First-principles data

Task: estimate the r²SCAN ΔSCF on r²SCAN+rVV10 geometries result for a surface N atom (bonded to 2 H, N and Al; donating an H bond to N; 0.2 Å below the adsorbate-free surface's top heavy atom; one of 2 alike) beside reacted ClF3 (split into ClF2 (with no bond to the surface) and F (on H)) on AlN(0001) with NH<sub>3</sub> adsorbed on a quarter of the first-layer Al atoms and NH<sub>2</sub> on all the others (coverage 1.00 per nm²) (remark: its lab check passed, but had no case like this; the slab has an unscreened polarization field; other products may be lower).
Answer: final-state (screening) contribution to the N 1s binding energy shift from the substrate line 0.88 eV